{"compound": "Y3AuN", "space_group": "Pm-3m", "method": "r2SCAN", "free-carrier plasma energy without interband screening [eV]": 2.64, "lowest plasmon energy [eV]": 7.80, "αs (opaque sample) [%]": 55, "T_vis of a 10 nm film [%]": 31, "average imaginary part of the interband relative permittivity (800–2500 nm)": 18}
{"compound": "Au4Pt", "space_group": "I4/m", "method": "r2SCAN", "free-carrier plasma energy without interband screening [eV]": 7.36, "minimum unscreened ħω_p over polarizations [eV]": 7.27, "lowest plasmon energy [eV]": 23.73, "plasmonic figure of merit −ε′/ε″ at 633 nm": 0.33, "αs (opaque sample) [%]": 32, "T_vis of a 10 nm film [%]": 30}